Computed values

wurtzite GaN (P63mc), Al on Ga's site next to Li on Ga's site, net spin 3 μB at charge +1 and 2 μB at charge 0 / HISS (remark: the same atoms are lower as another defect; the spin is unsure; such barriers missed their lab check, and real ones can be far lower) / height of the crossing point above the initial-state minimum in the configuration coordinate diagram, hole capture at q = 0: 0.04 eV / Marcus barrier height for hole trapping at the defect with charge 0: 0.05 eV
4H-SiC, defect pair of silicon-site arsenic and carbon-site phosphorus, at the h site of C and the k site of Si, spin moment 1 μB in charge state +1 and 0 μB in charge state 0 / DD-r²SCAN (remark: one charge is never the lowest (negative U); the same atoms are lower as another defect; from an extrapolated curve; such barriers missed their lab check, and real ones can be far lower) / classical activation energy for electron capture at charge +1, from the CC diagram: 0.05 eV
diamond cubic Si (Fd-3m, no. 227), defect pair of gold at a substitutional site and a carbon interstitial, total spin moment of 2 μB in the +1 charge state and 1 μB in the 0 charge state / r2SCAN (remark: the same atoms are lower as another defect; the spin is unsure; from an extrapolated curve; such barriers missed their lab check, and real ones can be far lower) / classical activation energy for electron capture at charge +1, from the CC diagram: 1.25 eV
wurtzite AlN (P63mc, no. 186), aluminum-site palladium, total spin moment of 3 μB in the 0 charge state and 2 μB in the -1 charge state / HSE06 (remark: such barriers missed their lab check, and real ones can be far lower) / height of the crossing point above the initial-state minimum in the configuration coordinate diagram, hole capture at q = -1: 1.99 eV / Marcus barrier height for hole trapping at the defect with charge -1: 1.62 eV
theta-Al2O3 (C2/m), Mg on Al's site, on the Al site with 6 O neighbours at a mean 1.93 Å, net spin 2 μB at charge +1 and 1 μB at charge 0 / DD-r²SCAN (remark: from an extrapolated curve; such barriers missed their lab check, and real ones can be far lower) / height of the crossing point above the initial-state minimum in the configuration coordinate diagram, hole capture at q = 0: 0.00 eV / Marcus barrier height for hole trapping at the defect with charge 0: 0.00 eV
HfZrO4 (Pc, no. 7), oxygen–zirconium divacancy, at an O site coordinated by 1 Hf and 2 Zr (mean distance 2.11 Å), magnetic moment 1 μB in charge state +1 and 0 μB in charge state 0, metastable configuration in charge state +1 / HSE06 (remark: the carrier changes its orbital on the way; the host also self-traps holes; from an extrapolated curve; such barriers missed their lab check, and real ones can be far lower) / height of the crossing point above the initial-state minimum in the configuration coordinate diagram, hole capture at q = 0: 0.02 eV
monoclinic HfO2 (P21/c, no. 14), defect pair of hafnium-site silicon and hafnium-site silicon, total spin moment of 1 μB in the -1 charge state and 0 μB in the -2 charge state / r2SCAN (remark: one charge is never the lowest (negative U); such barriers missed their lab check, and real ones can be far lower) / classical activation energy for electron capture at charge -1, from the CC diagram: 0.06 eV / Marcus barrier height for electron trapping at the defect with charge -1: 0.07 eV
alpha-quartz SiO2, defect pair of oxygen-site fluorine and an oxygen vacancy defect, μ_tot(q = +3) = 0 μB, μ_tot(q = +2) = 1 μB, q = +3 in a metastable atomic configuration / DD-r²SCAN (remark: one charge is never the lowest (negative U); the pair isn't bound at some charges; an unsure charge correction; the carrier changes its orbital on the way; one vibration describes it poorly; such barriers missed their lab check, and real ones can be far lower) / height of the crossing point above the initial-state minimum in the configuration coordinate diagram, hole capture at q = +2: 0.00 eV / Marcus barrier height for hole trapping at the defect with charge +2: 0.02 eV
monoclinic ZrO2, zirconium-site arsenic, total spin moment of 0 μB in the +1 charge state and 1 μB in the 0 charge state / HISS (remark: one charge is never the lowest (negative U); one vibration describes it poorly; the carrier changes its orbital on the way; the host also self-traps holes; such barriers missed their lab check, and real ones can be far lower) / height of the crossing point above the initial-state minimum in the configuration coordinate diagram, hole capture at q = 0: 0.54 eV / Marcus barrier height for hole trapping at the defect with charge 0: 0.12 eV